DFT results

## RuTeSe [#198]
HSE06 results
calculated Eg^dir: 1.34 eV
calculated SOC-corrected band gap: 1.08 eV

## ThHfN2 [#166], (10-14) surface
r²SCAN results
surface formation energy: 1.4 J/m^2

## LiNi3Al2 [#164], (01-12) surface
the study of adsorption in HSE06 (starting from r2SCAN's structures) results
HSE06 adsorption energy of H: -0.89 eV
HSE06 adsorption energy of N: -0.52 eV
HSE06 adsorption energy of H relative to that of N: -0.37 eV

## copper metavanadate (CuV2O6) [#2]
r2SCAN+U results
formation energy: -1.9 eV atom⁻¹

## Sc2Co3Ga [#194], (10-12) surface
RPBE results
remark: on (10−12), next to Co and Sc, at a higher saddle than the lowest, with the bond at 1.30 Å
N2 dissociation TS energy (RPBE): -0.09 eV

## AgAu2Sc2InO6 [#12]
G0W0 with spin-orbit coupling results
calculated band-gap energy: 2.4 eV

## Ca4AlTaO8 [#14]
HSE06 results
calculated Eg^dir: 5.28 eV
calculated SOC-corrected band gap: 5.27 eV

## CuMg4O5 [#11], (301) surface
r2SCAN+U results
surface formation energy: 1.2 J/m^2

## Mg2ZnBeTe4 [#7]
derived from a search for surface states (r2SCAN+rVV10) results
remark: may differ on a face or cut of like energy
fraction of the bulk semilocal band gap retained at the surface: 92 %

## CsTa14W2Si16N40 [#5]
r²SCAN results
equilibrium crystal shape (ECS) flatness: 18.81
percentage area of the main crystallographic form in the equilibrium habit: 92 %

## Sc3FeC4 [#71], treated as non-magnetic
r²SCAN results
ρ: 4.49 g/cm^3
cohesive energy: 6.38 eV atom⁻¹
N(EF): 0.387 per eV per atom

## radium carbonate (RaCO3) [#57]
r2SCAN+rVV10 results
atomic volume: 16 Å³ per atom

## Ag7MnGaSn3Te4Se8 [#1]
r2SCAN+rVV10 results
net spin moment: 0.0 μ_B/atom

## SrNi7Al8 [R3m], (0001) surface, no spin
r²SCAN results
surface formation energy: 0.8 J/m^2

## Au5Bi2Sb4 [#15], (102) surface
r2SCAN+D4 results
workfunction: 4.5 eV

## CrZr2VN4 [#194], (10-13) surface
r²SCAN results
surface formation energy: 1.5 J/m^2